r²SCAN gives bcc Mo bicrystal with an asymmetric Σ17 61.9° boundary, (1 -5 5)/(-7 -1 1), containing interstitial C (site ranked 3 of 64 from the most stable by a learned potential, 0.71 solute atoms per nm²) a shortest C-Mo contact of 2.19 Å, a C solute Bader net charge of -1.47 e and a V_Vor of solute C of 10.5 Å³.